DFT results

| crystal | space group | system | method | remark | formation energy [eV per atom] |
|---|---|---|---|---|---|
| Cs4F3Br | Pmmm, orthorhombic | - | LDA | doubtful: it includes the strain energy of another functional's geometry | -2.52 |
| Au6TiY | P1, triclinic | ordered P1 structure with 50% unlike-atom pairs | HSE06 | doubtful: it includes the strain energy of another functional's geometry | -0.50 |
| Sc3IrO6 | R-3 | - | LAK | doubtful: it includes the strain energy of another functional's geometry | -3.11 |
| CoRh6Au | P4/mmm | - | PBEsol | not the ground state | 0.13 |
| GaIn2Zr3 | P4/mmm, tetragonal | - | optB86b-vdW | doubtful: it includes the strain energy of another functional's geometry | -0.42 |
| Nb3VCo2Si4 | C2 | - | PBEsol | - | -0.70 |
| In2AuPd6 | C2/m, monoclinic | - | PBEsol | - | -0.37 |
| La2Mn4RhB4 | Fmmm | - | MACE-MPA-0 (machine-learned potential) | doubtful: it relaxed to a cell whose proportions differ from the given one's by over 8% | -0.33 |
| ZnCuAgY3Cd3 | P-6, hexagonal | - | optB88-vdW | doubtful: it includes the strain energy of another functional's geometry | -0.37 |
| SnH3BrClF | Pnma, orthorhombic | - | rVV10 | - | -0.39 |
| Pb2P3O10 | Cm, monoclinic | - | PBEsol | - | -1.97 |
| PbFe6Si | R-3m, rhombohedral | - | BEEF-vdW | doubtful: it includes the strain energy of another functional's geometry | 0.12 |